Simulation summary

[DFT-r2SCAN] ReF6 (rhenium(VI) fluoride) in #87: formation energy from the elements = -2.33 eV atom⁻¹
[DFT-PBE] Ca2Sc5O9 in #12: formation energy from the elements = -3.33 eV atom⁻¹